First-principles data

compound; symmetry; theory; net magnetic moment μ [μ_B/atom]
LiZr2Cd5; I4/mmm; r2SCAN meta-GGA; 0.00
La2MnSe5Sn; Cmc2_1; r²SCAN+rVV10; 0.00
Fe2MoV5; I4/mmm; r2SCAN meta-GGA; 0.13
NiO6SbSr2; I4/m; r²SCAN+U; 0.10
IrO6ScSr; P312; r2SCAN meta-GGA; 0.22
B2RuW2; Immm; r2SCAN meta-GGA; 0.00
Ga3La2Ni4Pd; P-4m2; r2SCAN meta-GGA; 0.06
ZrSi64; P-43m; r2SCAN meta-GGA; 0.03